rev-vdW-DF2 on r2SCAN+rVV10 geometries predicts that one NH3 molecule in SiO2 in a low-density amorphous state (at one cell's bottleneck, centred 2.79 Å from the nearest atom of the undisturbed glass, closest contact H to O 2.28 Å) (remark: not checked against measurements; the glass is a bond-switching model; what the saddle joins is unconfirmed; the top is approximate, as no saddle converged) has a bottleneck energy of the easiest permeation path through the glass, relative to the permeant in vacuum of -0.17 eV and an activation energy for diffusion, from the most stable site to the top of the easiest path through the glass of 0.84 eV.